First-principles data

- gaseous BiI2, name: bismuth diiodide: ωB97M-V//ωB97X-D3(BJ) Bi 6p character of the added electron's orbital in the geometry-optimised anion 77 %, I 5p character of the added electron's orbital in the geometry-optimised anion 21 %, root-mean-square radius of the excess electron's orbital at the optimized anion geometry 2.2 Å
- gaseous Bi(OH)2, name: dihydroxobismuth: ωB97M-V//ωB97X-D3(BJ) Bi 6p character of the added electron's orbital in the geometry-optimised anion 94 %, root-mean-square radius of the excess electron's orbital at the optimized anion geometry 2.0 Å
- gaseous Bi(OtBu)3, name: tris(tert-butoxo)bismuth: ωB97M-V//ωB97X-D3(BJ) Bi 6p character of the added electron's orbital in the geometry-optimised anion 74 %, O 2p character of the added electron's orbital in the geometry-optimised anion 19 %, root-mean-square radius of the excess electron's orbital at the optimized anion geometry 2.0 Å